[DFT (LDA)] AgCuSr2Ba2Sb2 [P-4m2, #115] (remark: doubtful: it includes the strain energy of another functional's geometry): formation energy referenced to the F-43m phases of BaSrAgSb and BaSrCuSb = 0.507 meV/atom